Simulation summary

| Formula | Symmetry | Functional | Remark | Result |
|---|---|---|---|---|
| TiY$_5$P$_6$ | C2/m, No. 12 | r²SCAN | - | elastic constant C$_{11}$ 181 GPa; elastic constant C$_{12}$ 46.3 GPa; elastic constant C$_{13}$ 59.5 GPa; elastic constant C$_{22}$ 182 GPa; elastic constant C$_{23}$ 60.1 GPa; elastic constant C$_{33}$ 168 GPa |
| CrNi$_3$S$_4$ | P-43m, No. 215 | r²SCAN | metallic, and in good metals electrons carry most of the heat | B/G 2.50; v$_l$ 4.62 km/s; transverse wave speed c$_T$ 2.36 km/s; average speed of sound 2.64 km/s; θ$_D$ 304 K; κ$_{ph}$,min 0.78 W/mK |
| C$_{22}$H$_{26}$N$_4$O$_2$S$_2$ | P-1, No. 2 | r2SCAN+rVV10 | - | n(N 2p) per atom summed over filled states 3.6; N 2p-band center vs. VBM (occupied states) -6.03 eV; n(S 3p) per atom summed over filled states 4.4; S 3p-band center vs. VBM (occupied states) -1.14 eV |
| BiGa$_3$Pd$_4$La$_2$ | P-4m2, No. 115 | r²SCAN | - | D(E$_F$) 0.56 per eV per atom |
| AgPd$_5$S | P4/mmm, No. 123 | r²SCAN | - | reflectance at a wavelength of 450 nm 54 %; reflectance at a wavelength of 550 nm 55 %; reflectance at a wavelength of 633 nm 57 %; reflectance at a wavelength of 650 nm 58 % |
| AlGa$_2$BaGe | Imm2, No. 44 | r²SCAN | - | n(Al 3p) per atom summed over filled states 2.0; centroid of the occupied Al 3p PDOS (E$_F$ = 0) -4.14 eV; n(Ge 4s) per atom summed over filled states 1.4; centroid of the occupied Ge 4s PDOS (E$_F$ = 0) -9.01 eV; n(Ge 4p) per atom summed over filled states 3.1; centroid of the occupied Ge 4p PDOS (E$_F$ = 0) -3.45 eV |
| BiFrCl$_{14}$ | P1, No. 1 | r2SCAN+rVV10 | - | valence-band density-of-states effective mass 7.4 m_e; effective density of states in the valence band at room temperature 5e+20 cm⁻³; energy separation between the two highest valence bands 0.03 eV |
| Ta$_3$MnBa$_4$O$_{12}$ | Im-3m, No. 229 | r2SCAN+U | - | density of states at the Fermi energy including spin-orbit interaction 0.18 per eV per atom |